We ran BEEF-vdW on the (001) facet of Tl2HgBr4 [C2/m] (22.2 Å thick film) and found that its electron affinity is 3.9 eV.
We ran vdW-DF-C09 on the (100) surface of MgPb4Se5 [C2/m] (12.2 Å film) and found that its electron affinity is 3.4 eV.
We ran LDA on Rb2AsOF5 [I4mm] and found that its volume is 16 Å³/atom.
Experiment gives Ta3Si (Pm-3n) a band gap of 0 eV (A15, a metal, no gap). When A15 Ta3Si [Pm-3n] is calculated with HSE, the calculated band gap is 0.0 eV.